First-principles data

When I2* → 2 I* on Si-terminated tetragonal WSi₂(112) is calculated with RPBE//rev-vdW-DF2 (remark: the saddle is mainly another motion than the bond's breaking), the activation barrier from the adsorbed reactant is 0.07 eV and the energy of the transition state relative to the gas-phase reactant is -0.70 eV.

We ran r²SCAN+rVV10//rev-vdW-DF2 on SiF₂CH₃* dissociation into CH₃* and SiF₂* on W(110) (remark: the same calculation in rev-vdW-DF2 missed its lab check) and found that its activation barrier from the adsorbed reactant is 0.58 eV.